According to r²SCAN, KO₂Sc₉Zr₄ (P-6m2, hexagonal) has a shear modulus of elasticity of 44 GPa and a Young modulus of 109 GPa.